{"formula": "BP (F-43m) with C on 1.56% of the P sites (6.7×10²⁰ cm⁻³)", "case": "periodic array of neutral dopants, at the undoped r2SCAN lattice, no spin-orbit coupling", "xc": "r²SCAN", "remark": "the same calculation in HSE06 missed its lab check", "optical effective mass of the holes [m_e]": 0.398, "unscreened plasma energy [eV]": 1.52}
{"formula": "B-substituted diamond (Fd-3m, B/(B+C) = 3.12%, B content 5.5×10²¹ cm⁻³)", "case": "periodic array of neutral dopants, at the undoped r2SCAN lattice, no spin-orbit coupling", "xc": "TASK on r2SCAN geometries", "remark": "the same calculation in HSE06 missed its lab check", "optical effective mass of the holes [m_e]": 0.512, "unscreened plasma energy [eV]": 3.86}
{"formula": "GaP (F-43m) with Si on 6.25% of the P sites (1.5×10²¹ cm⁻³)", "case": "periodic array of neutral dopants, at the undoped r2SCAN lattice, no spin-orbit coupling", "xc": "LAK on r2SCAN geometries", "remark": "the same calculation in HSE06 missed its lab check; the mass is rough, as the band is strongly mixed", "optical effective mass of the holes [m_e]": 0.501, "unscreened plasma energy [eV]": 2.06}
{"formula": "AlP:Cd (F-43m, [Cd] = 1.5×10²¹ cm⁻³, 6.25% of the Al sublattice)", "case": "periodic array of neutral dopants, at the undoped r2SCAN lattice, no spin-orbit coupling", "xc": "r²SCAN", "remark": "the same calculation in HSE06 missed its lab check; the mass is rough, as the band is strongly mixed", "optical effective mass of the holes [m_e]": 0.709, "unscreened plasma energy [eV]": 1.72}
{"formula": "Cd-doped GaP (F-43m, 3.9×10²⁰ cm⁻³, 1.56% of Ga sites substituted)", "case": "periodic array of neutral dopants, at the undoped r2SCAN lattice, no spin-orbit coupling", "xc": "TASK on r2SCAN geometries", "remark": "the same calculation in HSE06 missed its lab check", "optical effective mass of the holes [m_e]": 0.464, "unscreened plasma energy [eV]": 1.07}
{"formula": "BAs:Si (F-43m, [Si] = 1.1×10²¹ cm⁻³, 3.12% of the As sublattice)", "case": "periodic array of neutral dopants, at the undoped r2SCAN lattice, no spin-orbit coupling", "xc": "r²SCAN", "remark": "the same calculation in HSE06 missed its lab check", "optical effective mass of the holes [m_e]": 0.353, "unscreened plasma energy [eV]": 2.11}
{"formula": "AlAs:Zn (F-43m, [Zn] = 1.4×10²¹ cm⁻³, 6.25% of the Al sublattice)", "case": "periodic array of neutral dopants, at the undoped r2SCAN lattice, no spin-orbit coupling", "xc": "TASK on r2SCAN geometries", "remark": "the same calculation in HSE06 missed its lab check", "optical effective mass of the holes [m_e]": 0.569, "unscreened plasma energy [eV]": 1.82}
{"formula": "heavily As-doped γ-InSe (R3m), [As] = 5.3×10²⁰ cm⁻³ (3.12% of Se sites)", "case": "bulk layered crystal, periodic array of neutral dopants, site beside 3 In (in its layer's lower half, along z), at the undoped r2SCAN+rVV10 lattice, site symmetry 3m, no spin-orbit coupling", "xc": "TASK on r2SCAN+rVV10 geometries", "remark": "the same calculation in HSE06 missed its lab check; another form is close in energy, and other methods may prefer it; the mass is rough, as the band is strongly mixed", "optical effective mass of the holes [m_e]": 0.594, "unscreened plasma energy [eV]": 1.11}